When ditantalum silicide (Ta2Si) [I4/mcm, tetragonal] is calculated with r2SCAN meta-GGA, the mass density is 13.48 g/cm^3, the energy above the lowest-energy combination of other phases is -4 meV per atom, the atomisation energy per atom is 7.47 eV per atom and the DOS at E_F is 0.47 per eV per atom. In experiments on it, the density is 13.54 g/cm³ (X-ray).
We ran r2SCAN meta-GGA on Ta2Ni9Cu [P4/mmm] and found that its mass density is 11.41 g/cm^3, its energy above the lowest-energy combination of other phases is 14 meV per atom, its atomisation energy per atom is 5.35 eV per atom and its DOS at E_F is 0.44 per eV per atom.
We ran r2SCAN meta-GGA on Ba2HfTiO6 [P4mm] and found that its mass density is 7.19 g/cm^3, its energy above the lowest-energy combination of other phases is 2 meV per atom and its atomisation energy per atom is 6.75 eV per atom.
We ran r2SCAN meta-GGA on MoSi [P213] and found that its mass density is 7.19 g/cm^3, its energy above the lowest-energy combination of other phases is 107 meV per atom, its atomisation energy per atom is 5.47 eV per atom and its DOS at E_F is 0.61 per eV per atom.
We ran r2SCAN meta-GGA on sanmartinite (zinc tungsten oxide) and found that its mass density is 7.91 g/cm^3, its energy above the lowest-energy combination of other phases is -54 meV per atom and its atomisation energy per atom is 5.61 eV per atom. Experimentally, ZnWO4 (P2/c) has a density of 7.872 g/cm³ (sanmartinite, X-ray density).
We ran r2SCAN+rVV10 on smithsonite (zinc(II) carbonate) [R-3c, rhombohedral] and found that its mass density is 4.51 g/cm^3, its energy above the lowest-energy combination of other phases is -127 meV per atom and its atomisation energy per atom is 5.21 eV per atom. As measured, it has a density of 4.434 g/cm³ (smithsonite, from X-ray cell).
When rock-salt titanium monocarbide [Fm-3m, cubic] is calculated with r2SCAN meta-GGA, the mass density is 4.91 g/cm^3, the energy above the lowest-energy combination of other phases is -47 meV per atom, the atomisation energy per atom is 7.12 eV per atom and the DOS at E_F is 0.12 per eV per atom. Experimentally, it has a density of 4.93 g/cm³ (face-centred cubic, 298 K) and a cohesive energy of 1370 kJ/mol (B1).
We ran r2SCAN meta-GGA on NiCuAl [P3m1, trigonal] and found that its mass density is 7.06 g/cm^3, its energy above the lowest-energy combination of other phases is 63 meV per atom, its atomisation energy per atom is 4.43 eV per atom and its DOS at E_F is 0.43 per eV per atom.
We ran r2SCAN meta-GGA on MgB2O4 [C2/c] and found that its mass density is 3.33 g/cm^3, its energy above the lowest-energy combination of other phases is 34 meV per atom and its atomisation energy per atom is 6.36 eV per atom.
We ran r2SCAN meta-GGA on CuBe2GaS4 [I-4] and found that its mass density is 3.55 g/cm^3, its energy above the lowest-energy combination of other phases is 16 meV per atom and its atomisation energy per atom is 4.22 eV per atom.
When Ni2PtSi [I4/mcm, tetragonal] is calculated with r2SCAN meta-GGA, the mass density is 11.83 g/cm^3, the energy above the lowest-energy combination of other phases is 19 meV per atom, the atomisation energy per atom is 5.40 eV per atom and the DOS at E_F is 0.27 per eV per atom.
When ordered MgTe0.75Se0.25 [P-4m2, tetragonal] is calculated with r2SCAN+rVV10, the mass density is 3.70 g/cm^3, the energy above the lowest-energy combination of other phases is 19 meV per atom and the atomisation energy per atom is 3.31 eV per atom.
We ran r2SCAN+D4 on skippenite (Bi2TeSe2) and found that its mass density is 7.48 g/cm^3 and its energy above the lowest-energy combination of other phases is 41 meV per atom. In experiments on it, the density is 7.94 g/cm³ (tetradymite structure, from X-ray cell).
When CuSc2Se4 [Fd-3m, cubic] is calculated with r2SCAN meta-GGA, the mass density is 4.84 g/cm^3, the energy above the lowest-energy combination of other phases is 51 meV per atom, the atomisation energy per atom is 4.57 eV per atom and the DOS at E_F is 0.38 per eV per atom.
When Hf5N2 [C2/c, monoclinic] is calculated with r2SCAN meta-GGA, the mass density is 13.26 g/cm^3, the energy above the lowest-energy combination of other phases is 24 meV per atom, the atomisation energy per atom is 7.07 eV per atom and the DOS at E_F is 0.56 per eV per atom.
When Ca2SF2 [P-3m1] is calculated with r2SCAN+rVV10, the mass density is 2.92 g/cm^3, the energy above the lowest-energy combination of other phases is 37 meV per atom and the atomisation energy per atom is 5.39 eV per atom.